First-principles data

Compound  Space group  System  Theory  Mean atomic volume [Å^3/atom]
Mg2SnSiN4  I-42m  pressurized to 4.5 GPa  TPSS  12